At the rev-vdW-DF2 level, AlH2(CH2CHCH2) on Al/Ir-terminated IrAl(110) (remark: a bond is so stretched that an adsorbate may be little more than its pieces) shows a d(Al_ads–Ir_surf), shortest of 2.45 angstrom, a shortest Al(adsorbate)–Al(surface) bond length of 2.81 angstrom, a d(H_ads–Ir_surf), shortest of 1.64 angstrom, an Al-C bond length of the adsorbed species of 1.97 angstrom and a longest C–C bond in the adsorbed species of 1.49 angstrom.